We ran r2SCAN shifted to the HSE06 gap on CaAu2F8 (P4/mcc, tetragonal) and found that its index of refraction at 589 nm for light polarized perpendicular to the c-axis is 1.59 and its n (E ∥ c, λ = 589 nm) is 1.68.
We ran r2SCAN on LaMgGa2Al2 (P-3m1) and found that its bulk modulus B_0 is 68 GPa.